[optB86b-vdW on r2SCAN geometries] hexagonal tantalum nitride (TaN) (space group P-6m2), Si solute, rich limits from the elemental reference phases or the onset of spontaneous vacancy formation, neglecting secondary compound phases (remark: the same calculation in r2SCAN missed its lab check; this route is in doubt): activation energy for Ta-vacancy-mediated diffusion at equilibrium under Ta-rich conditions, referenced to the most stable site = 6.86 eV, equilibrium activation energy Q for diffusion via Ta vacancies in the N-rich limit, measured from its lowest-energy site = 3.65 eV